Simulation summary

Compound  Space group  Functional  Remark  Formation energy [eV/atom]
monoclinic Rb4HClBr2  P2/m  GGA-PBEsol  -  -1.5
trigonal MoCoGaC  P-3m1  DFT-LDA  doubtful: it includes the strain energy of another functional's geometry  -0.1
Mn4Fe  I4/m  MACE-MPA-0 (machine-learned potential)  doubtful: it relaxed to a cell whose proportions differ from the given one's by over 8%  0.0
rhombohedral In2Ni3As  R-3m  r²SCAN  -  -0.1
rhombohedral LaLuSbBi  R3m  r²SCAN  -  -1.2
CSi4  I41/amd  PET-OMAD-S (machine-learned potential)  -  0.2
monoclinic ZrTiSe2S2  P2/m  optB88-vdW  doubtful: it includes the strain energy of another functional's geometry  -1.5
monoclinic Ga5Al3Sb5As3  Pm  r²SCAN  -  -0.2
orthorhombic Co2Rh3Al4  Pmmm  r²SCAN  doubtful: it includes the strain energy of another functional's geometry  -0.4
tetragonal TaNi4Al5  P4/mmm  DFT-LDA  doubtful: it includes the strain energy of another functional's geometry  -0.6
tetragonal Sc2FeIr2CoAl2  P-4m2  r²SCAN  doubtful: it includes the strain energy of another functional's geometry  -0.7
WSn2S6  R-3  r²SCAN  doubtful: it includes the strain energy of another functional's geometry  -0.5
manganese aluminum boride MAB phase  Cmmm  WC  doubtful: it includes the strain energy of another functional's geometry  -0.5
monoclinic Ti4Se5S3  Pm  HSE06+D3(BJ)  -  -1.4
tetragonal Sn3Si  I-42d  rMS-RPBEl  -  0.2
Sc5C  R-3m  TM  doubtful: it includes the strain energy of another functional's geometry  -0.2
monoclinic Hf2ReS5Te  Cm  RPA@r2SCAN  -  -1.2
orthorhombic Sr2Ga2Se5  Ima2  PET-OMAD-S (machine-learned potential)  -  -1.1
tetragonal Ti2TaAl  P4/mmm  RPA@r2SCAN  -  -0.2
orthorhombic GeSnPAs  I212121  r²SCAN  doubtful: it includes the strain energy of another functional's geometry  0.2
monoclinic CoNiCu4Al4  Cm  AM05  doubtful: it includes the strain energy of another functional's geometry  -0.2
Ag2ZnSiO4  I-4  BEEF-vdW  doubtful: it includes the strain energy of another functional's geometry  -1.5
Pd2TeSe6  P-31m  TM  -  -0.2
V2Mn  P-3m1  r²SCAN  -  -0.1
rhombohedral Cd3Hg2SeTe4  R3m  SCAN+rVV10  doubtful: it includes the strain energy of another functional's geometry  -0.3
tetragonal Fe7Co5MnNi  P4mm  GGA-PBEsol  doubtful  0.0
orthorhombic Hf2NbGa  Cmcm  GGA-PBEsol  -  -0.3
rhombohedral Pb2MgSn2S5  R-3m  mBEEF  doubtful: it includes the strain energy of another functional's geometry  -0.6
Fr8Pd4Bi3Sb  Imm2  r²SCAN  -  -0.3
CoSnAl2  Cmcm  GGA-PBEsol  -  -0.2
tetragonal Au2Ag3  I4/mmm  GGA-PBEsol  -  0.0
trigonal CoNi3Ag2  P3m1  r²SCAN  doubtful: it includes the strain energy of another functional's geometry  0.2